Computed values

| compound | system | theory | ⁷³Ge quadrupolar coupling constant [MHz] | Voronoi atomic spin population ρ [electrons] |
|---|---|---|---|---|
| alpha-quartz GeO$_{2}$ | N-on-O substitution, charge 0, spin 1/2, about C1 symmetry, nucleus: Ge with 3 O at 1.74 to 1.75 Å and 1 N at 1.82 Å, 1.82 Å from the atom with the most spin, mean of 2 alike | DD-PBE0 on HSE06 geometries | 18.0 | 0.001 |